HSE06 predicts that 27H-SiC (+1% biaxial strain in the (0001) plane) has a lattice parameter along the a axis of 3.104 Å, a unit cell dimension c of 67.72 Å, a density ρ of 3.181 g/cm^3, a mean nearest-neighbour (NN) spacing of 1.889 Å, a minimum first-shell coordination distance d_min of C of 1.887 Å and a maximum first-shell C–neighbour separation r_max of 1.898 Å. Experimentally, unstrained SiC (27H, P3m1) has a = 3.079, c = 67.996 Å. Experimentally, unstrained SiC (α, P63mc) has a density of 3.2 g/cm³ (ceramic, sintered).